First-principles data

compound	case	theory	remark	transition level above valence band of amorphous Si3N4 (+2/+1) [eV]
O vacancy near the interface of SiO2 on Si3N4 (model 2)	layer: amorphous SiO2, distance from interface 1: 3.2 Å, bonded atoms: 2 Si	HISS	one site in one model; a metastable level in HSE06; the same calculation in HSE06 missed its lab check	1.33